## SiH$_3$CH$_3$(ads) → CH$_3$(ads) + SiH$_3$(ads) on the Si-terminated (111) surface of CoSi$_2$ at a PF$_3$ precoverage of 1.8 nm⁻², lateral cell area: 1.12 nm²
optB88-vdW//rev-vdW-DF2 results
remark: not checked against measurements
reaction energy relative to isolated adsorbed species, without coadsorbate interactions: -0.47 eV